Calculated properties

Formula  Case  Method  Remark  Result
the reaction Rh(acac)(cod)* + O* → Rh(cod)* + CH3C(O)2CHC(CH3)O* on Rh(111)  acac: acetylacetonate, cod: 1,5-cyclooctadiene  harmonic transition-state theory on RPBE//rev-vdW-DF2  the saddle is only one stage's, and another may be higher; DFT didn't follow the whole path  log10 of the forward rate constant in s⁻¹ at 200 °C, per site at unit coverages 0.8; log10 of the forward rate constant in s⁻¹ at 300 °C, per site at unit coverages 2.9; log10 of the forward rate constant in s⁻¹ at 400 °C, per site at unit coverages 4.5; log10 of the reverse rate coefficient in s⁻¹ per surface site at 300 °C, for unit coverages of the reacting species 4.3
surface dissociation step CO₂* + * → CO* + O* on Al/Sc-terminated Al₃Sc(111)  -  harmonic transition-state theory on rev-vdW-DF2  this method missed its lab check on barriers  log10 k_f(200 °C) in s⁻¹ 10.6; log10 k_f(300 °C) in s⁻¹ 11.2; log10 k_f(400 °C) in s⁻¹ 11.7; log10 of the reverse rate coefficient in s⁻¹ per surface site at 300 °C, for unit coverages of the reacting species -2.5; log10 of the reactive sticking coefficient at 300 °C 0.0
dissociation of adsorbed SiHCl₃ into SiCl₃* and H* on Si-terminated t-MoSi₂(112) (tetragonal)  -  harmonic transition-state theory on optB88-vdW//rev-vdW-DF2  the same calculation in rev-vdW-DF2 missed its lab check on barriers  log10 k_f(200 °C) in s⁻¹ 6.8; log10 k_f(300 °C) in s⁻¹ 7.7; log10 k_f(400 °C) in s⁻¹ 8.3; log10 of the reverse rate coefficient in s⁻¹ per surface site at 300 °C, for unit coverages of the reacting species -2.5; log10 of the reactive sticking coefficient at 300 °C -4.2
Ta(CH₃OH)(CH₃O)₂(NH)* → Ta(CH₃O)₂(NH)* + CH₃OH* on the N-terminated ε-TaN(10-11) surface  -  harmonic transition-state theory on optB88-vdW//rev-vdW-DF2  the same calculation in rev-vdW-DF2 missed its lab check on barriers  log10 k_f(200 °C) in s⁻¹ 8.9; log10 k_f(300 °C) in s⁻¹ 9.9; log10 k_f(400 °C) in s⁻¹ 10.5; log10 of the reverse rate coefficient in s⁻¹ per surface site at 300 °C, for unit coverages of the reacting species 2.7
ligand dissociation Ru(CH₃C(CH)C(CH₂)CH₃)(CO)₃* → Ru(CO)₃* + CH₃C(CH)C(CH₂)CH₃* on the (0001) facet of Ru  -  harmonic transition-state theory on r2SCAN+rVV10//rev-vdW-DF2  the same calculation in rev-vdW-DF2 missed its lab check on barriers  log10 k_f(200 °C) in s⁻¹ 11.4; log10 k_f(300 °C) in s⁻¹ 11.6; log10 k_f(400 °C) in s⁻¹ 11.8; log10 of the reverse rate coefficient in s⁻¹ per surface site at 300 °C, for unit coverages of the reacting species 6.3
the reaction MoO2(CH3)I* + H* → MoO2I* + CH4* on Mo(110)  -  harmonic transition-state theory on RPBE//rev-vdW-DF2  the saddle is only one stage's, and another may be higher; DFT didn't follow the whole path  log10 of the forward rate constant in s⁻¹ at 200 °C, per site at unit coverages 8.7; log10 of the forward rate constant in s⁻¹ at 300 °C, per site at unit coverages 9.6; log10 of the forward rate constant in s⁻¹ at 400 °C, per site at unit coverages 10.3
reaction cyclo[C(CH2CH3)CH2CH2CHCH]* → EtCpH* + H* on Al-terminated RuAl(100)  EtCpH: 1-ethylcyclopentadiene  harmonic transition-state theory on RPBE//rev-vdW-DF2  -  log10 k_f(200 °C) in s⁻¹ -1.1; log10 k_f(300 °C) in s⁻¹ 1.4; log10 k_f(400 °C) in s⁻¹ 3.1; log10 of the reverse rate coefficient in s⁻¹ per surface site at 300 °C, for unit coverages of the reacting species 3.1
the reaction HCOOH* → CHOH* + O* on Ir(211)  -  harmonic transition-state theory on RPBE//rev-vdW-DF2  -  log10 k_f(200 °C) in s⁻¹ 2.7; log10 k_f(300 °C) in s⁻¹ 4.3; log10 k_f(400 °C) in s⁻¹ 5.4; log10 of the reverse rate coefficient in s⁻¹ per surface site at 300 °C, for unit coverages of the reacting species 0.2; log10 of the reactive sticking coefficient at 300 °C -8.4
the reaction Al(C2H5)(EtCp)* → Al(EtCp)* + C2H5* on Al/Co-terminated CoAl(110)  -  harmonic transition-state theory on RPBE//rev-vdW-DF2  the program warned about an electronic state  log10 k_f(200 °C) in s⁻¹ -4.3; log10 k_f(300 °C) in s⁻¹ -1.5; log10 k_f(400 °C) in s⁻¹ 0.4
reaction Ti(cyclo[CCHCHCHCH])(N(CH3)2)3* → Ti(N(CH3)2)3* + cyclo[CCHCHCHCH]* on Al-terminated Al3Ti(110)  -  harmonic transition-state theory on optB88-vdW//rev-vdW-DF2  the same calculation in rev-vdW-DF2 missed its lab check on barriers; the barrier may be too low, as DFT didn't follow the whole path  log10 k_f(200 °C) in s⁻¹ 6.3; log10 k_f(300 °C) in s⁻¹ 7.3; log10 k_f(400 °C) in s⁻¹ 8.0; log10 of the reverse rate coefficient in s⁻¹ per surface site at 300 °C, for unit coverages of the reacting species 3.5
the reaction Al(CH3)3Cl* → Al(CH3)3* + Cl* on Cu(111)  -  harmonic transition-state theory on rev-vdW-DF2  this method missed its lab check on barriers; only an estimate, as no saddle converged  log10 k_f(200 °C) in s⁻¹ 10.8; log10 k_f(300 °C) in s⁻¹ 11.1; log10 k_f(400 °C) in s⁻¹ 11.4; log10 of the reverse rate coefficient in s⁻¹ per surface site at 300 °C, for unit coverages of the reacting species 9.7
splitting of adsorbed SiHCl₃ into adsorbed SiCl₃ and one hydrogen adatom on the silicon-terminated (210) face of HfSi (axis lengths b < c < a)  -  harmonic transition-state theory on r2SCAN+rVV10//rev-vdW-DF2  the same calculation in rev-vdW-DF2 missed its lab check on barriers; it probably has a faster way to split  log10 k_f(200 °C) in s⁻¹ 12.5; log10 k_f(300 °C) in s⁻¹ 12.5; log10 k_f(400 °C) in s⁻¹ 12.5; log10 of the reverse rate coefficient in s⁻¹ per surface site at 300 °C, for unit coverages of the reacting species 9.4; log10 of the reactive sticking coefficient at 300 °C 0.0
the reaction cyclo[CH2CH2CHCHCH]* → CpH* + H* on Co(0001)  -  harmonic transition-state theory on RPBE//rev-vdW-DF2  -  log10 k_f(200 °C) in s⁻¹ 9.8; log10 k_f(300 °C) in s⁻¹ 10.3; log10 k_f(400 °C) in s⁻¹ 10.8; log10 of the reverse rate coefficient in s⁻¹ per surface site at 300 °C, for unit coverages of the reacting species 7.9
reaction CH4* → CH3* + H* on Al-terminated θ-CuAl2(001) precovered with 4.1 CH3 per nm²  surface cell area 1.46 nm²  harmonic transition-state theory on optB88-vdW//rev-vdW-DF2  the same calculation in rev-vdW-DF2 missed its lab check on clean surfaces' barriers; the surface itself rearranges  log10 k_f(200 °C) in s⁻¹ -4.8; log10 k_f(300 °C) in s⁻¹ -2.2; log10 k_f(400 °C) in s⁻¹ -0.3; log10 of the reverse rate coefficient in s⁻¹ per surface site at 300 °C, for unit coverages of the reacting species 1.1; log10 of the probability of reaction per impinging gas molecule at 300 °C, provided the layer does not block it -12.4
surface dissociation step CH₃CH₂CH₂CH₂* + * → CH₃CH₂CH₂CH* + H* on Co/Si-terminated CoSi(100)  -  harmonic transition-state theory on r2SCAN+rVV10//rev-vdW-DF2  the same calculation in rev-vdW-DF2 missed its lab check on barriers; the slab's lower magnetic state isn't used  log10 k_f(200 °C) in s⁻¹ 7.9; log10 k_f(300 °C) in s⁻¹ 8.8; log10 k_f(400 °C) in s⁻¹ 9.4; log10 of the reverse rate coefficient in s⁻¹ per surface site at 300 °C, for unit coverages of the reacting species 11.6
the reaction N2* → 2 N* on Ni/Si-terminated NiSi(010) (axes b < a < c)  -  harmonic transition-state theory on r2SCAN+rVV10//rev-vdW-DF2  the same calculation in rev-vdW-DF2 missed its lab check on barriers; a much lower path may exist  log10 k_f(200 °C) in s⁻¹ -4.6; log10 k_f(300 °C) in s⁻¹ -1.8; log10 k_f(400 °C) in s⁻¹ 0.2; log10 of the reverse rate coefficient in s⁻¹ per surface site at 300 °C, for unit coverages of the reacting species -18.0; log10 of the reactive sticking coefficient at 300 °C -13.8